DFT results

We ran DFT-r2SCAN on LaO6RhTi [C2] and found that its number of 3d electrons per titanium atom in filled states is 2.0, its VBM-referenced center of mass of the occupied Ti 3d partial DOS is -3.48 eV, its number of 2p electrons per oxygen atom in filled states is 4.8 and its VBM-referenced center of mass of the occupied O 2p partial DOS is -2.90 eV. When GeP2Zr4 [Cmcm] is calculated with DFT-r2SCAN, the number of 3p electrons per phosphorus atom in filled states is 3.7 and the band center ε_3p − EF of occupied P states is -4.10 eV. We ran r²SCAN+rVV10 on SbSc4Te4 [C2/m] and found that its number of 5s electrons per tellurium atom in filled states is 1.8, its band center ε_5s − EF of occupied Te states is -11.90 eV, its number of 5p electrons per tellurium atom in filled states is 4.6 and its band center ε_5p − EF of occupied Te states is -3.49 eV. We ran r²SCAN+rVV10 on BaCaSe2 [R3m] and found that its number of 5p electrons per barium atom in filled states is 6.0, its VBM-referenced center of mass of the occupied Ba 5p partial DOS is -12.43 eV, its number of 4p electrons per selenium atom in filled states is 5.4 and its VBM-referenced center of mass of the occupied Se 4p partial DOS is -1.30 eV. When Na2SiO2(OH)2·5H2O [P2_1] is calculated with r²SCAN+rVV10, the number of 1s electrons per hydrogen atom in filled states is 0.4, the VBM-referenced center of mass of the occupied H 1s partial DOS is -6.23 eV, the number of 3p electrons per silicon atom in filled states is 0.9, the VBM-referenced center of mass of the occupied Si 3p partial DOS is -3.84 eV, the number of 2p electrons per oxygen atom in filled states is 5.1 and the VBM-referenced center of mass of the occupied O 2p partial DOS is -2.75 eV. We ran DFT-r2SCAN on La3Sn [I4/mmm] and found that its number of 5p electrons per tin atom in filled states is 2.8 and its band center ε_5p − EF of occupied Sn states is -1.94 eV. We ran r²SCAN+U on LaMo2O6 [P2_1] and found that its number of 5d electrons per lanthanum atom in filled states is 1.0, its VBM-referenced center of mass of the occupied La 5d partial DOS is -4.31 eV, its number of 4f electrons per lanthanum atom in filled states is 0.2, its VBM-referenced center of mass of the occupied La 4f partial DOS is -3.20 eV, its number of 4d electrons per molybdenum atom in filled states is 3.6 and its VBM-referenced center of mass of the occupied Mo 4d partial DOS is -4.24 eV. We ran DFT-r2SCAN on Ir3Si7 [Im-3m] and found that its number of 5d electrons per iridium atom in filled states is 8.0, its VBM-referenced center of mass of the occupied Ir 5d partial DOS is -4.79 eV, its number of 3p electrons per silicon atom in filled states is 2.7 and its VBM-referenced center of mass of the occupied Si 3p partial DOS is -4.79 eV. When (C2H10N2)Br2 [C2/m] is calculated with r²SCAN+rVV10, the number of 4p electrons per bromine atom in filled states is 5.7 and the VBM-referenced center of mass of the occupied Br 4p partial DOS is -0.42 eV. We ran r²SCAN+rVV10 on AuSn2Se [R-3m] and found that its number of 5d electrons per gold atom in filled states is 9.6, its band center ε_5d − EF of occupied Au states is -5.15 eV, its number of 5s electrons per tin atom in filled states is 1.7, its band center ε_5s − EF of occupied Sn states is -6.84 eV, its number of 5p electrons per tin atom in filled states is 2.2 and its band center ε_5p − EF of occupied Sn states is -3.89 eV. We ran DFT-r2SCAN on Ag5F2S4V [Amm2] and found that its number of 2p electrons per fluorine atom in filled states is 5.7 and its VBM-referenced center of mass of the occupied F 2p partial DOS is -4.23 eV. When BeCd3O4 [Pmn2_1] is calculated with DFT-r2SCAN, the number of 4d electrons per cadmium atom in filled states is 9.9, the VBM-referenced center of mass of the occupied Cd 4d partial DOS is -6.61 eV, the number of 2p electrons per oxygen atom in filled states is 5.2 and the VBM-referenced center of mass of the occupied O 2p partial DOS is -2.05 eV.